PBE0-D3(BJ)//ωB97X-D3(BJ) predicts that the pre-reaction complex of the gas-phase protolysis Nb(OH)Cl4 + H2O → Nb(OH)2Cl3 + HCl (S = 0) (remark: not checked against measurements) has a 298 K enthalpy referenced to the isolated reactants of -63.0 kJ/mol.
PW6B95-D3(BJ)//ωB97X-D3(BJ) predicts that an intermediate of the gas-phase ligand exchange Ir(EtCp)(CO)2 + AlCl3 → IrCl(CO)2 + Al(EtCp)Cl2 (singlet state, after bond formation but before bond cleavage) (remark: not checked against measurements) has a 298 K enthalpy referenced to the isolated reactants of -22.0 kJ/mol.
ωB97M-V//ωB97X-D3(BJ) gives the reactant complex of the gas-phase reaction MoH2Cp2 + Si(NH2)(OSiH3)3 → MoH(NH2)Cp2 + SiH(OSiH3)3 (singlet; second reactant: a molecular model of an amino group on oxide; surface modeled: silicon oxynitride) (remark: not checked against measurements) a 298 K enthalpy referenced to the isolated reactants of -40.9 kJ/mol.
r2SCAN-D4//ωB97X-D3(BJ) predicts that the product complex of the gas-phase protolysis HfH(CH3O)3 + H2 → HfH2(CH3O)2 + CH3OH (singlet) (remark: not checked against measurements) has a 298 K enthalpy referenced to the isolated reactants of 114.0 kJ/mol.
r2SCAN-D4//ωB97X-D3(BJ) predicts that the product complex of the gas-phase ligand exchange Rh(acac)(cod) + Al(CH3)2Cl → Rh(cod)Cl + Al(acac)(CH3)2 (singlet; acac: acetylacetonate, cod: 1,5-cyclooctadiene) (remark: not checked against measurements) has a 298 K enthalpy referenced to the isolated reactants of -147.8 kJ/mol.
ωB97M-V//ωB97X-D3(BJ) gives the reactant complex of the gas-phase oxidative addition Ir(hfac)(CO)2 + N2H4 → Ir(hfac)(NH2)2(CO)2 (singlet; hfac: hexafluoroacetylacetonate) (remark: not checked against measurements) a 298 K enthalpy referenced to the isolated reactants of -37.2 kJ/mol.
PBE0-D3(BJ)//ωB97X-D3(BJ) gives the exit-channel complex of the gas-phase RhF6 + SiCl4 → RhClF5 + SiCl3F ligand exchange (quartet state) (remark: not checked against measurements) a 298 K enthalpy referenced to the isolated reactants of -118.2 kJ/mol.
PW6B95-D3(BJ)//ωB97X-D3(BJ) predicts that the reactant complex of the gas-phase silylation Ta(CH3)3Cl2 + Si2H6 → Ta(SiH3)(CH3)2Cl2 + SiH3CH3 (singlet) (remark: not checked against measurements) has a 298 K enthalpy referenced to the isolated reactants of -13.4 kJ/mol.
ωB97M-V//ωB97X-D3(BJ) gives the precursor complex for gas-phase conversion of WCl5 and SiH3OH into W(OSiH3)Cl4 and HCl (doublet; second reactant: a molecular model of a lone silanol, in its smallest model; surface modeled: silica) (remark: not checked against measurements; strong spin-orbit coupling is left out) a 298 K enthalpy referenced to the isolated reactants of -70.8 kJ/mol.
PBE0-D3(BJ)//ωB97X-D3(BJ) gives the pre-reaction complex of the gas-phase protolysis Nb(NH2)3F2 + NH3 → Nb(NH2)4F + HF (S = 0) (remark: not checked against measurements) a 298 K enthalpy referenced to the isolated reactants of -54.4 kJ/mol.
ωB97M-V//ωB97X-D3(BJ) predicts that the reactant adduct in the vapor-phase ligand-exchange step SnCl2 + Al(C2H5)3 → Sn(C2H5)Cl + Al(C2H5)2Cl (S = 0) (remark: not checked against measurements) has a 298 K enthalpy referenced to the isolated reactants of -57.6 kJ/mol.
r2SCAN-D4//ωB97X-D3(BJ) gives the reactant complex of the gas-phase oxidative addition Ru(chd)(CO)2 + HBr → RuH(chd)Br(CO)2 (singlet; chd: 1,3-cyclohexadiene) (remark: not checked against measurements) a 298 K enthalpy referenced to the isolated reactants of -46.2 kJ/mol.
r2SCAN-D4//ωB97X-D3(BJ) predicts that an intermediate of the gas-phase ligand exchange Nb(CH3O)5 + SiH3N(CH3)2 → Nb(N(CH3)2)(CH3O)4 + SiH3OCH3 (singlet, with both the old and the new bonds) (remark: not checked against measurements) has a 298 K enthalpy referenced to the isolated reactants of -56.4 kJ/mol.
ωB97M-V//ωB97X-D3(BJ) gives an intermediate of the gas-phase ligand exchange Co(Me-amd)2 + AlH3 → CoH(Me-amd) + AlH2(Me-amd) (quartet, with both the old and the new bonds; Me-amd: N,N'-dimethylacetamidinate) (remark: not checked against measurements) a 298 K enthalpy referenced to the isolated reactants of -214.3 kJ/mol.
ωB97M-V//ωB97X-D3(BJ) predicts that the pre-reaction complex of the gas-phase protolysis TiI4 + CH3SH → Ti(CH3S)I3 + HI (S = 0) (remark: not checked against measurements) has a 298 K enthalpy referenced to the isolated reactants of -31.9 kJ/mol.
r2SCAN-D4//ωB97X-D3(BJ) gives the reactant adduct in the vapor-phase ligand-exchange step W(CH3)F5 + Al(CH3)3 → W(CH3)2F4 + Al(CH3)2F (S = 0) (remark: not checked against measurements) a 298 K enthalpy referenced to the isolated reactants of -33.2 kJ/mol.
PW6B95-D3(BJ)//ωB97X-D3(BJ) predicts that the reactant adduct in the vapor-phase ligand-exchange step HfH3(CH3O) + BH3 → HfH4 + BH2OCH3 (S = 0) (remark: not checked against measurements) has a 298 K enthalpy referenced to the isolated reactants of -244.1 kJ/mol.
PW6B95-D3(BJ)//ωB97X-D3(BJ) predicts that the product complex of the gas-phase oxygen transfer NbHCp2 + N2O → NbH(O)Cp2 + N2 (S = 1) (remark: not checked against measurements) has a 298 K enthalpy referenced to the isolated reactants of -164.3 kJ/mol.
ωB97M-V//ωB97X-D3(BJ) gives the reactant complex of the gas-phase abstraction HfF4 + GeH3 → HfF3 + GeH3F (doublet) (remark: not checked against measurements; strong spin-orbit coupling is left out) a 298 K enthalpy referenced to the isolated reactants of -10.2 kJ/mol.
ωB97M-V//ωB97X-D3(BJ) gives the reactant adduct in the vapor-phase ligand-exchange step WH2(O)Cl2 + BH3 → WH3(O)Cl + BH2Cl (S = 0) (remark: not checked against measurements) a 298 K enthalpy referenced to the isolated reactants of -79.9 kJ/mol.
ωB97M-V//ωB97X-D3(BJ) predicts that an intermediate of the gas-phase reaction MoOF4 + Si(OSiH3)3 → MoF4 + Si(O)(OSiH3)3 (doublet, with both the old and the new bonds; second reactant: a molecular model of an E′ centre, which is a threefold Si with an unpaired electron; surface modeled: silica) (remark: not checked against measurements) has a 298 K enthalpy referenced to the isolated reactants of -313.3 kJ/mol.
PW6B95-D3(BJ)//ωB97X-D3(BJ) gives the product complex of the gas-phase silylation Co(tmeda)Cl2 + SiH2Cl2 → Co(SiHCl2)(tmeda)Cl + HCl (quartet; tmeda: tetramethylethylenediamine) (remark: not checked against measurements) a 298 K enthalpy referenced to the isolated reactants of 79.2 kJ/mol.
PBE0-D3(BJ)//ωB97X-D3(BJ) predicts that an intermediate of the gas-phase ligand exchange Nb((CH3)3CN)(N(CH3)2)3 + Al(CH3)2Cl → Nb((CH3)3CN)(N(CH3)2)2Cl + Al(N(CH3)2)(CH3)2 (singlet state, after bond formation but before bond cleavage) (remark: not checked against measurements) has a 298 K enthalpy referenced to the isolated reactants of -151.1 kJ/mol.
r2SCAN-D4//ωB97X-D3(BJ) gives the reactant complex of the gas-phase ligand exchange Rh(CH2CHCH2)3 + Al(N(CH3)2)3 → Rh(CH2CHCH2)2(N(CH3)2) + Al(CH2CHCH2)(N(CH3)2)2 (S = 0) (remark: not checked against measurements) a 298 K enthalpy referenced to the isolated reactants of -30.0 kJ/mol.
PBE0-D3(BJ)//ωB97X-D3(BJ) predicts that the reactant complex of the gas-phase abstraction Ni(dmap)2 + CH3 → Ni(CH3N(CH3)CHCH(CH3)O)(dmap) + CH4 (doublet; dmap: 1-dimethylamino-2-propoxide) (remark: not checked against measurements) has a 298 K enthalpy referenced to the isolated reactants of -10.8 kJ/mol.
r2SCAN-D4//ωB97X-D3(BJ) predicts that a ligand-exchange intermediate for GaH(CH3)2(g) + BH3(g) → GaH2(CH3)(g) + BH2CH3(g) (singlet state, after bond formation but before bond cleavage) (remark: not checked against measurements) has a 298 K enthalpy referenced to the isolated reactants of -125.2 kJ/mol.
ωB97M-V//ωB97X-D3(BJ) predicts that the product complex of the gas-phase silylation TaCp(CO)4 + SiH4 → Ta(SiH3)(CO)4 + CpH (S = 0) (remark: not checked against measurements) has a 298 K enthalpy referenced to the isolated reactants of 100.6 kJ/mol.
ωB97M-V//ωB97X-D3(BJ) predicts that the pre-reaction complex of the gas-phase protolysis Ga(C2H5)2(OH) + H2O → Ga(C2H5)(OH)2 + C2H6 (S = 0) (remark: not checked against measurements) has a 298 K enthalpy referenced to the isolated reactants of -53.0 kJ/mol.
ωB97M-V//ωB97X-D3(BJ) predicts that the pre-reaction complex of the gas-phase protolysis Nb(OH)F4 + H2O → Nb(OH)2F3 + HF (S = 0) (remark: not checked against measurements) has a 298 K enthalpy referenced to the isolated reactants of -75.4 kJ/mol.
r2SCAN-D4//ωB97X-D3(BJ) predicts that the pre-reaction adduct of SnCl2 and CH3CH(CH3)OH on the gas-phase protolysis path yielding Sn(CH3CH(CH3)O)Cl + HCl (S = 0) (remark: not checked against measurements) has a 298 K enthalpy referenced to the isolated reactants of -80.9 kJ/mol.
ωB97M-V//ωB97X-D3(BJ) predicts that the reactant complex of the gas-phase protolysis Sc(Me-amd)Cp2 + CH3OH → Sc(CH3O)Cp2 + HMe-amd (singlet; HMe-amd: N,N'-dimethylacetamidine, Me-amd: N,N'-dimethylacetamidinate) (remark: not checked against measurements) has a 298 K enthalpy referenced to the isolated reactants of -27.1 kJ/mol.
PBE0-D3(BJ)//ωB97X-D3(BJ) predicts that the encounter complex of IrCl(CO)3 and SiF2 preceding the gas-phase insertion that yields Ir(SiClF2)(CO)3 (S = 0) (remark: not checked against measurements) has a 298 K enthalpy referenced to the isolated reactants of -91.6 kJ/mol.